DFT results

initially bare Si(100), with buckled dimers (p(2×2)), then modified (added HCl: 1.7 per nm²), recoil ejection of H from the surface, kick along the outward normal to the H atom, which has 1 H-Si bond to the surface and lies 0.51 Å below the highest atom, 1.18 nm² cell at 0 K; r²SCAN molecular dynamics (remark: not checked against measurements); estimated asymptotic outward kinetic energy of H for an initial recoil energy of 3.706 eV: 0.09 eV; estimated asymptotic outward kinetic energy of H for an initial recoil energy of 5.206 eV: 1.64 eV